Simulation summary

| formula | system | theory | remark | result |
|---|---|---|---|---|
| α-cristobalite SiO2(101) slab with single (Q3) silanols at a coverage of 4.9 nm⁻² | O atom (in C3H9HfO3; bonded to C and Hf; accepting an H bond from O; one of 3 alike) of the adsorbed product of the step O-H* + Hf(OMe)4 → O-Hf(OMe)3* + MeOH, adsorbate coverage of 0.61 per nm² | PBEsol ΔSCF on r²SCAN+rVV10 geometries | its lab check passed, but had no case like this; the product may have lower forms | O 1s BE (vs. E_vac of the adsorbate-free surface, one-point calibration to experiment) 537.33 eV; O 1s relative binding energy (substrate line set to zero) -0.61 eV |
| hydroxylated monoclinic HfO2(-111) surface (2.3 terminal OH/nm², 2.3 bridging OH/nm²) | surface O atom (bonded to 2 H and Hf; donating an H bond to O; 0.4 Å above the adsorbate-free surface's top heavy atom) beside reacted CF3COOH (split into C2F3O2 (on Hf) and H (on O)), adsorbate coverage of 0.76 per nm² | r²SCAN ΔSCF on r²SCAN+rVV10 geometries | its lab check passed, but had no case like this; other products may be lower | O 1s BE (vs. E_vac of the adsorbate-free surface, one-point calibration to experiment) 538.42 eV; O 1s relative binding energy (substrate line set to zero) 3.21 eV; O 1s XPS shift due to initial-state effects, measured from the substrate's own peak 1.26 eV; O 1s final-state shift vs. the substrate line 1.95 eV |
| hydroxylated α-Al2O3(0001) surface with 15.3 bridging OH groups per nm² | surface O atom (bonded to 2 Al, and to Al of the adsorbate; level with the adsorbate-free surface's top heavy atom; one of 2 alike) beside the adsorbed product of the step O-H* + O-AlMeCl* → (O)2AlCl* + CH4 (earlier: AlMe2Cl monomer binds at O-H and loses Me as CH4), adsorbate coverage of 0.73 per nm² | r²SCAN ΔSCF on r²SCAN+rVV10 geometries | its lab check passed, but had no case like this; the product may have lower forms | O 1s BE (vs. E_vac of the adsorbate-free surface, one-point calibration to experiment) 534.23 eV; O 1s relative binding energy (substrate line set to zero) -0.01 eV; O 1s XPS shift due to initial-state effects, measured from the substrate's own peak -0.46 eV; O 1s final-state shift vs. the substrate line 0.45 eV |